Simulation summary

We ran ωB97X-D3(BJ) on gaseous GaBr3(CO)⁻ (doublet, anion of: tribromo(carbonyl)gallium) and found that its shortest centre–ligand Ga–Br bond distance is 2.349 Å, its largest Ga–Br separation between centre and ligand is 2.358 Å, its gallium–carbon distance is 2.082 Å, its smallest ∠(Br–Ga–Br) is 109 degrees, its largest ∠Br–Ga–Br is 110 degrees and its smallest Br–Ga–C bond angle is 107 degrees.